[r²SCAN+rVV10//rev-vdW-DF2] CHOH_ad on the ruthenium (0001) facet already bearing Cp ligands at a surface density of 1.9 nm⁻², simulation cell of 1.59 nm² in the surface plane (remark: the same calculation in rev-vdW-DF2 missed its lab check on clean surfaces; an adsorbed state may be short-lived; the clean surface's cell may differ in width): ΔΔE_ads vs. clean surface (positive = weaker binding) = 0.06 eV